First-principles data

formula  system  method  remark  result
gaseous RhCp(PH3)  name: (cyclopentadienyl)(phosphine)rhodium  binary-encounter-Bethe (BEB) theory on Hartree-Fock orbitals with an ωB97M-V threshold  not checked against measurements; Hartree-Fock's electronic state may differ from DFT's; a ground state's spin is unsure  total electron-impact ionization cross section at 50 eV 20.6 Å²; total electron-impact ionization cross section at 70 eV 21.5 Å²; total electron-impact ionization cross section at 100 eV 20.8 Å²; total electron-impact ionization cross section at 200 eV 16.5 Å²; total electron-impact ionization cross section at 500 eV 9.68 Å²; total electron-impact ionization cross section at 1000 eV 5.87 Å²
a-InGaZnO4 (low density, 5.24 g/cc)  O atom (neighbours Ga at 1.85 Å (which has 4 O), Ga at 1.93 Å (5 O), Zn at 2.12 Å (4 O), In at 2.25 Å (6 O); 3.6 Å from the defect) at an O vacancy (charge 0; the missing O was bonded to 2 In and 1 Ga; nearest metals In at 1.7 Å, In at 1.8 Å, Ga at 2.2 Å, Ga at 2.9 Å and In at 3.4 Å)  LAK on r²SCAN geometries  such values missed their lab check; a learned potential made the glass; the sign means little, as η is near 1  electric quadrupole coupling constant C_Q of the O-17 nucleus -2.79 MHz; EFG asymmetry parameter η 0.99
amorphous Si3N4 with 4.3 NH2 and 4.3 NH per nm²  bis(2,4-dimethylpentadienyl)ruthenium adsorbed on a full inhibitor layer of acetylacetone (enol) (bound by Hacac + NH2* → C5H7O2* + NH3; 3.4 per nm²), less one molecule per cell,, 1.16 nm² cell  transition-state theory on rev-vdW-DF2//r²SCAN+rVV10  not checked against measurements; one patch of a glass that a learned potential made; the slab has a lower form; with estimated vibrations  Arrhenius E_des for intact molecular desorption at 250 °C 0.69 eV; log10 of the molecular desorption rate constant in s⁻¹ at 150 °C 10.7; log10 of the molecular desorption rate constant in s⁻¹ at 250 °C 12.3
surface-bound Al(N(CH3)2)F2 on RuAl (100), Al-terminated  -  RPBE//rev-vdW-DF2  the same calculation in rev-vdW-DF2 missed its lab check on binding energies  harmonic-oscillator adsorption free energy at 10 Pa, 200 °C -0.48 eV; harmonic-oscillator adsorption free energy at 10 Pa, 300 °C -0.19 eV; harmonic-oscillator adsorption free energy at 10 Pa, 400 °C 0.10 eV
bixbyite In2O3  Mg_{i}, charge +2, no free-carrier scattering, 1e20 defects/cm³  PBEsol (partly with r²SCAN force constants) + T-matrix and Boltzmann transport  the same calculation in r2SCAN missed its lab check on dopants that give free carriers; the defect's scattering is probably a little low  κ_L (300 K, massless defect, IFC perturbation only) 11.0 W/m-K
heavily Sn-doped In2O3 (Ia-3) with 1.56% substitution on the In sublattice (4.8×10²⁰ cm⁻³)  periodic array of neutral dopants, site beside 6 O, at the undoped r2SCAN lattice, site symmetry -3  r2SCAN meta-GGA  not checked against measurements; another form is close in energy, and other methods may prefer it  SOC correction to E_F − E_C in a rigid-band model of the pristine host at equal electron density -0.001 eV
romarchite (OSn)  C_{Sn}  r²SCAN+rVV10  -  Bader charge of the C atom in charge state 0 1.17 e
gas-phase reaction SiI3N(CH3)2 → SiIN(CH3)2 + I2  -  rev-vdW-DF2//PBE0-D3(BJ)  not checked against measurements  298 K enthalpy of reaction 235.4 kJ/mol